transition-state theory on r2SCAN+rVV10 predicts that a single Co atom adsorbed on the Au(111) surface at a biaxial tensile strain of 3% (remark: not checked against measurements) has a hopping rate per path in the easiest direction at 25 °C of 4.9e+10 s⁻¹ and a hopping rate per path in the easiest direction at 100 °C of 1.1e+11 s⁻¹.
transition-state theory on RPBE with r2SCAN+rVV10's prefactor predicts that a single Co adatom on the Cu(111) surface whose outermost layer is one-quarter Ge (remark: not checked against measurements; the added element's arrangement is assumed; only a scale, as the barrier is under 3 kT) has a hopping rate per path in the easiest direction at 100 °C of 1.3e+11 s⁻¹, a hopping rate per path in the easiest direction at 250 °C of 2.9e+11 s⁻¹ and a hopping rate per path in the easiest direction at 400 °C of 4.6e+11 s⁻¹.
transition-state theory on r2SCAN+rVV10 with PBEsol's prefactor gives a lone molybdenum adatom on a pseudomorphic Ru monolayer film on Pt(111) (remark: not checked against measurements; the program warned about an electronic state; the slab's magnetism may be an artefact; the added element's arrangement is assumed) a hopping rate per path in the easiest direction at 25 °C of 540000 s⁻¹, a hopping rate per path in the easiest direction at 100 °C of 1.2e+07 s⁻¹, a hopping rate per path in the easiest direction at 250 °C of 4e+08 s⁻¹ and a hopping rate per path in the easiest direction at 400 °C of 2.8e+09 s⁻¹.
transition-state theory on RPBE with r2SCAN+rVV10's prefactor predicts that a single Mo adatom on Al(111) with Ti in a quarter of its top layer (remark: not checked against measurements; the added element's arrangement is assumed) has a hopping rate per path in the easiest direction at 25 °C of 0.74 s⁻¹, a hopping rate per path in the easiest direction at 100 °C of 260 s⁻¹, a hopping rate per path in the easiest direction at 250 °C of 210000 s⁻¹ and a hopping rate per path in the easiest direction at 400 °C of 8.8e+06 s⁻¹.